Q: What does r2SCAN meta-GGA give for an O atom (neighbours In at 2.11 Å (which has 5 O), Ga at 2.12 Å (5 O), Zn at 2.18 Å (5 O), In at 2.24 Å (3 O); 2.36 Å from the defect) at an O vacancy holding one H (charge -1; as H on metal; the missing O was bonded to 2 In, 1 Ga and 1 Zn; nearest metals In at 2.0 Å, In at 2.2 Å, Ga at 2.2 Å, Zn at 2.3 Å and Ga at 3.5 Å) in amorphous 1:3:2 indium-gallium-zinc oxide (remark: not checked against measurements; a learned potential made the glass; metals trap two of the electrons, and in HSE06 such forms are almost never as stable as charge +1; without the cell's charged background, about 0.2 eV higher per unit of positive charge; with the core hole its sign may differ)?
A: The initial-state O 1s binding-energy shift (relative to its element's mean in the defect-free film) is -0.62 eV and the initial-state O 1s binding-energy shift (relative to the same atom without the defect) is -0.41 eV.

Q: What does r2SCAN+rVV10//rev-vdW-DF2 give for the reaction Rh(CH2CHCH2)3* → Rh(CH2CHCH2)2(CH2CHCH)* + H* on Rh(111) precovered with 3.2 CH2CHCH2 per nm² (1.57 nm² cell) (remark: the same calculation in rev-vdW-DF2 missed its lab check on clean surfaces' barriers; the slab's lower magnetic state isn't used)?
A: The activation barrier from the adsorbed reactant is 0.68 eV and the energy of the transition state relative to the gas-phase reactant is 0.16 eV.

Q: What does LDA on rescaled PBEsol geometries give for the (6 5 -1) surface of Nb (space group Im-3m) (unreconstructed, vicinal to (110)) (remark: not checked against measurements)?
A: The work function is 4.5 eV.

Task: estimate the ωB97M-V/SMD//B3LYP-D4 with no outer waters result for the aqueous conversion of [NbO(C2H3O2)(OH)2(H2O)] (distorted octahedral, singlet, ligand bound by 2 carboxyl O) to [NbO(C2H3O2)(OH)2] (square pyramidal, singlet, ligand bound by 2 carboxyl O) (balanced by liquid water; ligand, in any protonation state: acetate) (remark: not checked against measurements).
Answer: standard Gibbs energy change at 25 °C 12.6 kJ/mol

Q: What does r2SCAN+rVV10 + harmonic transition-state theory on rescaled rev-vdW-DF2 geometries and vibrations give for N penetration into IrAl(110) (Al/Ir termination) (2.0 N/nm², most stable site at depth ≤ 2.15 Å → most stable site at 2.15–4.3 Å depth) (remark: not checked against measurements)?
A: The log10 of the rate constant in s⁻¹ (200 °C) is -1.1, the log10 of the rate constant in s⁻¹ (300 °C) is 1.4 and the log10 of the rate constant in s⁻¹ (400 °C) is 3.1.

Q: What does transition-state theory on r2SCAN+rVV10 give for the reaction [C4H9N]H* + HfCl4 → [C4H9N]HfCl3* + HCl at a full inhibitor layer of butylamine (bound by BuNH2 → C4H10N* + ½ H2; 6.1 per nm²) on pristine W(110) (supercell area 1.48 nm², p_gas = 10 Pa) (remark: not checked against measurements; from a constrained structure, not a true saddle; the final products' energy is unknown; with estimated vibrations)?
A: The log10 of the net rate per site in s⁻¹, ignoring competing reactions (150 °C) is -48.3, the log10 of the net rate per site in s⁻¹, ignoring competing reactions (250 °C) is -39.2 and the log10 of the net rate per site in s⁻¹, ignoring competing reactions (350 °C) is -33.1.

Task: estimate the B2GP-PLYP-D3(BJ)//ωB97X-D3(BJ) result for the gas-phase dissociative ionization e⁻ + PHMe2 → PMe2⁺ + H + 2 e⁻ (remark: not checked against measurements).
Answer: thermochemical threshold energy at 0 K 11.20 eV

Q: What does TASK on r2SCAN geometries give for rhombohedral InGaZnO₄ (R3m) with Ta substituting for 11.1% of the In (1.4×10²¹ dopants per cm³) (crystalline, Ga and Zn in distinct layers, ordered neutral dopants, lattice constants fixed at pristine r2SCAN values, SOC neglected) (remark: not checked against measurements; its carriers are neither clearly free nor bound)?
A: The mean energy of the second-lowest Ta d level in the conduction band (above the valence band edge) is 4.50 eV, the bottom of the second-lowest Ta d level in the conduction band (above the valence band edge) is 4.29 eV, the top of the second-lowest Ta d level in the conduction band (above the valence band edge) is 5.02 eV, the filling of the second-lowest Ta d level in the conduction band is 0.0 % and the share on Ta of the second-lowest Ta d level in the conduction band is 62 %.

Q: What does r2SCAN+rVV10 give for a surface Ni atom (bonded to 4 Si, and to As of the adsorbate; 0.2 Å above the adsorbate-free surface's top heavy atom) beside intact adsorbed AsH3 on bare (010) surface of NiSi (space group Pnma, b < a and b < c) (coverage = 0.89/nm2) (remark: the thin slab distorts; the surface is metastable, as it has a lower form; at best metastable, as a reacted form is lower)?
A: The shortest bond length Ni-Si is 2.25 Å, the longest bond length Ni-Si is 2.36 Å and the bond length Ni-As (to the adsorbate) is 2.33 Å.

Q: What does rev-vdW-DF2 give for CH₃CH(CH₂)CH₃ adlayer on the Al-terminated RuAl (100) facet (surface cell area 1.07 nm²) (remark: not checked against measurements)?
A: The mean formation energy per adsorbate (0.9 per nm², against CH4(g) and H2(g)) is 1.83 eV, the mean formation energy per adsorbate (1.9 per nm², against CH4(g) and H2(g)) is 1.80 eV, the mean formation energy per adsorbate (2.8 per nm², against CH4(g) and H2(g)) is 1.75 eV, the mean formation energy per adsorbate (3.7 per nm², against CH4(g) and H2(g)) is 1.78 eV, the mean formation energy per adsorbate (4.7 per nm², against CH4(g) and H2(g)) is 2.06 eV and the mean formation energy per adsorbate (5.6 per nm², against CH4(g) and H2(g)) is 2.48 eV.

Task: estimate the LAK on r2SCAN geometries result for an O atom (neighbours Ga at 1.85 Å (which has 4 O), Zn at 1.98 Å (3 O), Zn at 2.01 Å (4 O), Zn at 2.29 Å (4 O); 2.66 Å from the defect) at an O vacancy holding one H (charge -1; as H on metal; the missing O was bonded to 1 In and 2 Zn; nearest metals Zn at 1.6 Å, Zn at 1.9 Å, In at 2.0 Å, Zn at 3.0 Å and Zn at 3.1 Å) in amorphous 1:1:2 indium-gallium-zinc oxide (remark: such values missed their lab check; a learned potential made the glass; it may ionize in a larger cell; metals trap two of the electrons, and in HSE06 such forms are almost never as stable as charge +1).
Answer: quadrupole coupling C_Q of ¹⁷O -3.42 MHz and field-gradient asymmetry η 0.64

Q: What does DD-PBE0 on HSE06 geometries give for the Se_{Si}-V_{Si} complex in diamond cubic Si (charge +1, spin 1/2, about Cs symmetry, nucleus: Si with 3 Si at 2.34 Å, with the most spin)?
A: The net spin on the atom (in its Voronoi cell) is 0.485 electrons.